With transition-state theory on r2SCAN+rVV10 (no better than guessing on published processes), we obtain for the initial uptake of (2,4-dimethylpentadienyl)(ethylcyclopentadienyl)ruthenium after the inhibitor bis(dimethylamino)dimethylsilane (100 Pa; a full layer wherever it stays) on bare TiN(100) versus amorphous SiO2 with 4.1 OH per nm² (at 10 Pa precursor) (remark: this method missed its lab check on sticking probabilities; first steps on ideal surfaces, not a film's selectivity; one patch of a glass that a learned potential made; the limits are for a further step that takes 1 s or no time; the slab has a lower form; this approach missed its lab check on selectivity; uptake on SiO2 is rough; uptake on TiN(100) may be too low) a lower limit of log10 of the uptake rate on TiN(100) over that on SiO2 at 350 °C of 4.0 and an upper limit of log10 of the uptake rate on TiN(100) over that on SiO2 at 350 °C of 7.8.